Calculated properties

r2SCANh predicts that AlVW2O8 (P2/c, monoclinic) has a theoretical band gap of 1.50 eV.
r²SCAN gives ZnTiNb2O8(130) (C2/c, monoclinic) a surface energy of 0.91 J/m2.
r2SCAN+rVV10 gives the (001) surface of LiPdIn4 (I4/mcm) a work function of 3.20 eV.
r²SCAN predicts that LuAlO3(001) (Pnma, orthorhombic) has a surface energy of 1.88 J/m2.
r²SCAN gives ZrNiSi (Pnma, orthorhombic) a bulk modulus of 173 GPa.
r2SCAN+U gives CoPt3O6 (Cmmm, orthorhombic) a theoretical band gap of 0.52 eV.
G0W0 from r2SCAN gives tetragonal zircon BiVO4 (I41/amd, tetragonal) (start: r²SCAN) a least direct gap by G0W0 from r2SCAN of 4.30 eV and an excess of the least direct gap over the band gap by G0W0 from r2SCAN of 0.00 eV.
GGA-PBEsol predicts that Hf2TiSi2(310) (P4/mbm, tetragonal) has a work function of 4.06 eV.
r²SCAN predicts that Ca4AlZr4Ge7O28 (P1) has a volume of 13.5 Å³/atom.
r2SCAN+rVV10 predicts that Mg2GaSbN4 (Pmn21, orthorhombic) has a bulk modulus of 146 GPa.
When WSb2O6 (tungstibite, P21212) is measured, the density is 6.9 g/cm³ (single crystal). r2SCAN+rVV10 gives WSb2O6 (Fmm2, orthorhombic) a density of 7.01 g/cm³, an energy above competing phases of 17 meV/atom and a cohesive energy of 5.31 eV/atom.
r²SCAN gives PrCuSe2(011) (P21/c, monoclinic) a surface energy of 0.47 J/m2.